First-principles data

[DFT-r2SCAN] BaN6 (P63/m, hexagonal): minimum plasma energy over polarizations = 0.79 eV, fraction of incident solar radiation absorbed by a flat surface = 66 %, localised surface plasmon Q factor (−ε1/ε2) for 800 nm light = 0.00, R at 800 nm = 28 %, daylight transmittance at a film thickness of 10 nm = 98 %, 800 nm reflectivity contrast between light polarizations = 18 points
[DFT-r2SCAN] jacutingaite (HgPt2Se3): minimum plasma energy over polarizations = 1.35 eV, daylight transmittance at a film thickness of 200 nm = 0.0 %
[DFT-r2SCAN] β-TiCl3: minimum plasma energy over polarizations = 0.32 eV, fraction of incident solar radiation absorbed by a flat surface = 76 %, localised surface plasmon Q factor (−ε1/ε2) for 633 nm light = 0.00, R at 633 nm = 9 %, 633 nm reflectivity contrast between light polarizations = 13 points
[DFT-r2SCAN] LiAuSn (F-43m, cubic): minimum plasma energy over polarizations = 7.23 eV, fraction of incident solar radiation absorbed by a flat surface = 21 %, localised surface plasmon Q factor (−ε1/ε2) for 633 nm light = 2.90, R at 633 nm = 86 %, daylight transmittance at a film thickness of 10 nm = 52 %
[r²SCAN+rVV10] HfBBr (R3m, rhombohedral): minimum plasma energy over polarizations = 0.91 eV, fraction of incident solar radiation absorbed by a flat surface = 58 %, localised surface plasmon Q factor (−ε1/ε2) for 633 nm light = 0.00, R at 633 nm = 43 %, 633 nm reflectivity contrast between light polarizations = 17 points
[DFT-r2SCAN] LiPtAl2 (Fm-3m, cubic): minimum plasma energy over polarizations = 7.14 eV, fraction of incident solar radiation absorbed by a flat surface = 30 %, localised surface plasmon Q factor (−ε1/ε2) for 800 nm light = 5.41, R at 800 nm = 92 %, daylight transmittance at a film thickness of 10 nm = 85 %, 800 nm reflectivity contrast between light polarizations = 0 points
[DFT-PBEsol] Cd3Si8C8 (P3m1), wavelength: 450, thickness: 10: minimum plasma energy over polarizations = 0.00 eV, ratio of the second-largest to the largest principal plasma energy = 1, transparency bandwidth above the lowest plasmon energy = 0.00 eV, R at 450 nm = 13 %, localised surface plasmon Q factor (−ε1/ε2) for 450 nm light = 0.00, L* colour parameter = 76
[r²SCAN+rVV10] RbK2PtGe4 (Pmmn), wavelength: 633, thickness: 10: minimum plasma energy over polarizations = 0.29 eV, ratio of the second-largest to the largest principal plasma energy = 0.24, transparency bandwidth above the lowest plasmon energy = 0.00 eV, R at 633 nm = 39 %, localised surface plasmon Q factor (−ε1/ε2) for 633 nm light = 0.00, L* colour parameter = 67